BaIr2As2 (I4/mmm), (100) surface, 4.0 Å film | HISS+SOC (remark: doubtful: it includes the strain energy of another functional's geometry) | surface energy γ: 1.04 J m-2
CoLaSr(001) surface (Cmcm, no. 63), film thickness 3.9 Å | HSE | density of states N(E) averaged over approximately EF ± 0.2 eV: 0.732 states/eV per atom
Cd2MgSSe2 (Cm, no. 8), Bi_Se center (site 4 of 4), substituted fraction x = 1/12 | GGA-PBEsol | total magnetic moment per cell: 1 μB | largest on-site spin moment: 0.260 μB
HgPb2S3(001) surface (C2/m, no. 12), film thickness 12.0 Å | GGA-PBEsol | surface energy γ: 0.22 J m-2
ordered Sn0.0625Si0.4375Ge0.5 (P-42m, no. 111), neutral V_Si center (site 4 of 4), 32-atom supercell, referenced to the pure elements | PET-OMAD-S (machine-learned potential) | E_f: 2.44 eV
AgGaO2 (Pna21), (100) surface, 8.2 Å film | DFT-LDA | conduction band minimum below the vacuum level: 5.52 eV
In8Te2Se3S3 (Pm) | DD-r2SCANH | calculated largest energy gap near the Fermi level: 1.596 eV | calculated energy gap between occupied and unoccupied states: 1.596 eV
Ag2AsCu4PS8 (Pm, no. 6) | HSE | volume: 19.3 Å³/atom
GePdPt2 (Fmmm, no. 69), Sn_Ge center, substituted fraction x = 1/8 | r2SCAN+D3(BJ)+SOC (remark: doubtful: it includes the strain energy of another functional's geometry) | energy of substitution: -0.08 eV
AsHf2Mg2Pt4Sb3 (C2, no. 5) | PET-OMAD-S (machine-learned potential) | heat of formation: -0.82 eV atom⁻¹
Pd4Si4Sr (I4/m, no. 87) | PET-OMat-S (machine-learned potential) | VRH shear modulus G: 23.23 GPa | isotropic Young's modulus in the Voigt–Reuss–Hill (VRH) scheme: 64.88 GPa | single-crystal elastic constant C11: 131.2 GPa | single-crystal elastic constant C12: 104.2 GPa | single-crystal elastic constant C13: 59.05 GPa | single-crystal elastic constant C33: 241.1 GPa
BaCo2N2, (101) film, approximately 8 Å thick, indexed in the ordered unit cell, with Cu on the outermost Co sites | HSE (remark: doubtful) | conduction band minimum below the vacuum level: 2.33 eV